Computed values

rhombohedral Cs2F12KMo3 (space group R-3m) / r2SCAN+U / quadrupole coupling size (K): 4.42 MHz / highest NQR line (K): 2.21 MHz / field gradient Vzz (Mo): -11.5 ×10²¹ V/m² / field gradient's asymmetry (Mo): 0.26 / quadrupole coupling size (Mo): 6.10 MHz / highest NQR line (Mo): 1.81 MHz
monoclinic NiNpRbSe3 (space group P2_1/m) / r2SCAN+rVV10 / quadrupole coupling size (Ni): 15.3 MHz / highest NQR line (Ni): 8.52 MHz